- ordered Ge0.4Si0.6 (space group Imma), -1% biaxial strain in the (010) plane: MACE-MPA-0 (machine-learned potential) energy relative to the unstrained cell 2.254 meV/atom, mean in-plane stress, positive in tension -1.706 GPa